Computed values

compound  symmetry  case  observed  functional  calculated band gap [eV]
MoCoRh₅Pb  Pmmm, no. 47  -  -  HSE06  0.00
MnFe2Co3  P4/mmm  +1.2% biaxial strain in the (110) plane  -  PBEsol  0.00
Sr₂SnSiO₆  P2₁, no. 4  -  -  HSEsol  4.27
Ca₄TiSiO₈  Cmmm, no. 65  -  -  PBEsol  2.78
KInCl₃  R3, no. 146  -0.5% (0001) biaxial strain  -  HSE06  3.02
SrMgO₂  P3₁21, no. 152  -  -  PBE0  5.50
Ir₂NiGa  P4/mmm, no. 123  -  -  PBEsol  0.00
B1 aluminum nitride  -  at a pressure of 10 GPa  AlN (wurtzite, P63mc) at ambient pressure: band gap 6.2 eV (300 K, direct)  AM05  4.87
Ba3HfZr2O9  P-3m1  -  -  MN15-L  4.09
GePTe₃  R3̄, no. 148  (0001) in-plane biaxial strain of +3%, no out-of-plane cell relaxation  -  rVV10  0.00
Mg5CdO6  Amm2  -  -  HSE06  3.01
MgCdSSe  P3m1, no. 156  -  -  HSE06  2.40
Al₃PAs₂  I4̄m2, no. 119  +1.6% (110) biaxial strain  -  HSE06  1.95
Ga₃B₂Sb₅  Imm2, no. 44  -  -  HSE06  0.63
BAl₃P₃Sb  P3m1, no. 156  -  -  MS2  0.00
MgCd2ZnSe4  Pm  at 1 GPa  -  HSE06  2.14